Task: estimate the HSE06 result for IrRuMgGe (F-43m).
Answer: bulk modulus B 216 GPa